Calculated properties

With CAM-B3LYP, we obtain for As1 Ba1 Ge1 P1 in I2₁2₁2₁, no. 24 (remark: doubtful: it includes the strain energy of another functional's geometry) an energy of mixing from BaGeP2 and BaGeAs2 in the I-42d structure of 5.855 meV/atom.